Simulation summary

mBEEF gives CoNiAl [I41md] an electronic DOS in a window of about ±0.4 eV centered on the Fermi energy of 0.526 states/eV per atom, a spin polarisation near the Fermi level of -19.40 % and a highest spin magnetic moment among all atomic sites of 1.685 μ_B.
r²SCAN+SOC gives trigonal barium silicide [P-3m1] an electronic DOS in a window of about ±0.4 eV centered on the Fermi energy of 0.299 states/eV per atom.
r²SCAN+SOC gives a neutral titanium antisite on the gallium site (Ti_Ga) in MgTiGa2 [P4/mmm] (32-atom supercell) an electronic DOS in a window of about ±0.4 eV centered on the Fermi energy of 0.453 states/eV per atom.
PBEsol gives a neutral Ta vacancy in TaNbRu4Co2 [P4/mmm] (32-atom cell) an electronic DOS in a window of about ±0.4 eV centered on the Fermi energy of 1.229 states/eV per atom.
HSE06 predicts that a neutral Ga vacancy (5-fold site) in Y2Pt4InGa3 [P-4m2] (30-atom cell) has an electronic DOS in a window of about ±0.4 eV centered on the Fermi energy of 0.378 states/eV per atom.
HSE06 predicts that a neutral gallium antisite on the titanium site (Ga_Ti) in Ti3Ga [Pm-3n] (32-atom supercell) has an electronic DOS in a window of about ±0.4 eV centered on the Fermi energy of 0.846 states/eV per atom.
HSE06 gives Mg substituting for Sc in ScRhPt2 [P4/mmm] (1 in 8) an electronic DOS in a window of about ±0.4 eV centered on the Fermi energy of 0.586 states/eV per atom.
HSE06 gives Hf2NiSi2 [P4/mbm] an electronic DOS in a window of about ±0.4 eV centered on the Fermi energy of 0.271 states/eV per atom, a shear modulus (VRH average) of 103.1 GPa, a Hill-averaged Young's modulus of 256.8 GPa, a second-order elastic constant C11 of 255.7 GPa, a second-order elastic constant C12 of 111.5 GPa and a second-order elastic constant C13 of 125.8 GPa.
r²SCAN+D3(BJ)-ATM gives Pd substituting for Au in BaMg2Au [R3m] (1 in 8) an electronic DOS in a window of about ±0.4 eV centered on the Fermi energy of 0.657 states/eV per atom.
r2SCAN predicts that C substituting for N in Zr5Al3N [P63/mcm] (1 in 4) has an electronic DOS in a window of about ±0.4 eV centered on the Fermi energy of 0.662 states/eV per atom.
r2SCAN gives La6Sb3As2Te [C2/m] an electronic DOS in a window of about ±0.4 eV centered on the Fermi energy of 0.250 states/eV per atom.
r2SCAN predicts that substitutional strontium on the tantalum site (Sr_Ta) in L21 TaCo2Al (on 1 of 8 sublattice sites) has an electronic DOS in a window of about ±0.4 eV centered on the Fermi energy of 0.295 states/eV per atom, a spin polarisation near the Fermi level of 83.45 %, a total magnetization of the cell of 13 μ_B and a highest spin magnetic moment among all atomic sites of 1.107 μ_B.
HSE06 predicts that a neutral Ca vacancy (next to 3 Ca, 12 Ni and 1 Y) in Ca3YNi8 [Cm] (36-atom cell) has an electronic DOS in a window of about ±0.4 eV centered on the Fermi energy of 0.448 states/eV per atom.
r²SCAN+rVV10 gives Y8Ge5Te [I-4] an electronic DOS in a window of about ±0.4 eV centered on the Fermi energy of 0.657 states/eV per atom.
HSE06 gives Ca3Al4Sn2 [P31m] an electronic DOS in a window of about ±0.4 eV centered on the Fermi energy of 0.282 states/eV per atom.
MS-B86bl gives Nb3In [Pm-3n] an electronic DOS in a window of about ±0.4 eV centered on the Fermi energy of 1.302 states/eV per atom.
PBEsol predicts that a neutral silver vacancy defect (Vac_Ag) (site 3 of 4) in Ag9Al2Sn [P4/mmm] (24-atom supercell) has an electronic DOS in a window of about ±0.4 eV centered on the Fermi energy of 0.319 states/eV per atom.
PBEsol gives substitutional iridium on the platinum site (Ir_Pt) (site 3 of 3) in V4Pt5Pd [P4/mmm] (doped with 10% iridium) an electronic DOS in a window of about ±0.4 eV centered on the Fermi energy of 0.813 states/eV per atom.
MS0 gives Lu substituting for Pt in PtCoO2 [R-3m] (1 in 7) an electronic DOS in a window of about ±0.4 eV centered on the Fermi energy of 0.214 states/eV per atom.
PBEsol predicts that substitutional antimony on the germanium site (Sb_Ge) in SrLaAuGe [F-43m] (on 1 of 8 sublattice sites) has an electronic DOS in a window of about ±0.4 eV centered on the Fermi energy of 0.509 states/eV per atom.
rev-vdW-DF2 gives L1₂-ordered Pt3Ag an electronic DOS in a window of about ±0.4 eV centered on the Fermi energy of 0.853 states/eV per atom.
r2SCAN gives a neutral titanium vacancy defect (Vac_Ti) (site 2 of 3) in NbTi5O12 [C2/m] (36-atom supercell) an electronic DOS in a window of about ±0.4 eV centered on the Fermi energy of 0.376 states/eV per atom.
r²SCAN+SOC gives a neutral tungsten vacancy defect (Va_W) (site 2 of 4) in VW7 [P4/mmm] (32-atom supercell) an electronic DOS in a window of about ±0.4 eV centered on the Fermi energy of 0.447 states/eV per atom.
AM05 gives a neutral hafnium vacancy defect (Vac_Hf) in HfZrN2 [P-6m2] (48-atom supercell) an electronic DOS in a window of about ±0.4 eV centered on the Fermi energy of 0.262 states/eV per atom.
HSE06 gives substitutional tungsten on the zirconium site (W_Zr) in ZrRuRhGa [F-43m] (on 1 of 8 sublattice sites) an electronic DOS in a window of about ±0.4 eV centered on the Fermi energy of 0.300 states/eV per atom.
HSE06 predicts that In5Sn6 [C2/m] has an electronic DOS in a window of about ±0.4 eV centered on the Fermi energy of 0.425 states/eV per atom.
HSE06 predicts that Pd3Pt2NiGe3 [Pm] has an electronic DOS in a window of about ±0.4 eV centered on the Fermi energy of 0.189 states/eV per atom.
HSE06+D3(BJ) predicts that a neutral Zr vacancy (site 1 of 2) in Hf2Zr2NbS10 [P3m1] (45-atom cell) (remark: doubtful: the cells may differ in a second way, such as a distortion that only some of them made, so their differences needn't come from the stated change) has an electronic DOS in a window of about ±0.4 eV centered on the Fermi energy of 0.048 states/eV per atom.
r²SCAN+rVV10 predicts that a neutral native tantalum interstitial (Ta_i) in Ta3RuSe8 [Cm] (24-atom supercell) has an electronic DOS in a window of about ±0.4 eV centered on the Fermi energy of 0.383 states/eV per atom.
TM gives MgTi5Ni6 [Immm] an electronic DOS in a window of about ±0.4 eV centered on the Fermi energy of 1.029 states/eV per atom.
TASK predicts that HfInSe2 [R3m] has an electronic DOS in a window of about ±0.4 eV centered on the Fermi energy of 0.363 states/eV per atom.
HSE06 gives a neutral niobium vacancy defect (Va_Nb) in VTa2NbC4 [I-4m2] (32-atom supercell) an electronic DOS in a window of about ±0.4 eV centered on the Fermi energy of 0.267 states/eV per atom.